Computed values

According to DFT-r2SCAN, Cu2Mn2O5 (C2/m, No. 12) has an E_f of -1.5 eV atom⁻¹.

According to DFT-r2SCAN, LiLu2Cl6 (C2/m, No. 12) has an E_f of -2.3 eV atom⁻¹.

According to r2SCAN+U, CoF4 (R-3, No. 148) has an E_f of -1.7 eV atom⁻¹.

At the DFT-r2SCAN level, GdLuS3 (Pnma) shows an E_f of -2.3 eV atom⁻¹.

At the DFT-PBE level, Nd2SnS5 (Pbam, No. 55) shows an E_f of -1.4 eV atom⁻¹.

According to DFT-r2SCAN, K3SbS2F4 (P1, No. 1) has an E_f of -2.1 eV atom⁻¹.

According to r2SCAN+rVV10, Rb2Eu2Po2O (I4/mmm, No. 139) has an E_f of -1.8 eV atom⁻¹.

At the HSE06+D3 level, Pt6S5Br2 (Imm2, No. 44) shows an E_f of -0.3 eV atom⁻¹.

At the DFT-r2SCAN level, Pa2U (P63mc, No. 186) shows an E_f of 0.1 eV atom⁻¹.

At the r2SCAN+rVV10 level, K4W2O6S2·3H2O (C2/c) shows an E_f of -1.7 eV atom⁻¹.

According to DFT-PBE, half-Heusler TmPdSb has an E_f of -1.1 eV atom⁻¹.

According to DFT-r2SCAN, BeZrN2 (I-42d, No. 122) has an E_f of -1.2 eV atom⁻¹.

At the r2SCAN+rVV10 level, RaThBr6 (C2/c, No. 15) shows an E_f of -2.1 eV atom⁻¹.

At the DFT-r2SCAN level, ZrReB (P-62m) shows an E_f of -0.5 eV atom⁻¹.

At the r2SCAN+U+rVV10 level, VI3 (P-1, No. 2) shows an E_f of -0.6 eV atom⁻¹. Measurements on VI3 (phase not stated) find a formation enthalpy of -67 kcal/mol (298 K).

According to r2SCAN+D4, (SI2)(POI3) (P1, No. 1) has an E_f of -0.3 eV atom⁻¹.

According to DFT-r2SCAN, CaSO4 (Fmm2, No. 42) has an E_f of -2.4 eV atom⁻¹. Measurements on CaSO4 (orthorhombic, Cmcm) find a formation enthalpy of -1434.1 kJ/mol (298 K).

According to DFT-r2SCAN, LiSrYF6 (P3, No. 143) has an E_f of -4.1 eV atom⁻¹.

At the DFT-r2SCAN level, Li4CdN2 (Immm) shows an E_f of -0.3 eV atom⁻¹.

At the r2SCAN+U level, KAgCrO4 (Cmcm, No. 63) (spin polarisation off) shows an E_f of -1.6 eV atom⁻¹.

At the r2SCAN+rVV10 level, CsSrInSe3 (Cmcm, No. 63) shows an E_f of -1.5 eV atom⁻¹.

According to DFT-PBEsol, Ta2Nb3VN3 (Cm) has an E_f of -1.0 eV atom⁻¹.

According to r2SCAN+U, NaMo2F7 (Fm-3m) has an E_f of -2.5 eV atom⁻¹.

According to r2SCAN+rVV10, RbGd3O4F2 (P21/m, No. 11) has an E_f of -3.6 eV atom⁻¹.

According to r2SCAN+rVV10, Ca2CoOsO6 (R-3, No. 148) has an E_f of -2.1 eV atom⁻¹.

At the r2SCAN+U+rVV10 level, Rb2CuMnCl6 (I4/mmm, No. 139) shows an E_f of -1.7 eV atom⁻¹.

At the r2SCAN+U level, K2U2O7 (Amm2) (no spin) shows an E_f of -2.9 eV atom⁻¹. Experiment gives K2U2O7 (R-3m) a formation enthalpy of -3250.5 kJ/mol (298.15 K, solution calorimetry).

According to DFT-r2SCAN, CoRuP (P4/nmm) has an E_f of -0.4 eV atom⁻¹.

At the r2SCAN+rVV10 level, Ba2IrCl (R-3m, No. 166) shows an E_f of -1.2 eV atom⁻¹.

At the DFT-r2SCAN level, CsK2As7 (P21, No. 4) shows an E_f of -0.4 eV atom⁻¹.

According to DFT-r2SCAN, Sr2NiFeO6 (P4/mmm, No. 123) has an E_f of -2.0 eV atom⁻¹.

According to DFT-r2SCAN, ScIr3B2 (P6/mmm, No. 191) has an E_f of -0.7 eV atom⁻¹.